| Formula | Space group | Case | Theory | Unrelaxed formation energy [eV] | Change of net moment [μB] |
|---|---|---|---|---|---|
| Mg5TeSe4 | I-4m2 | V(Te)^{0} defect, Te-rich | r²SCAN+rVV10 | 4.34 | 0.0 |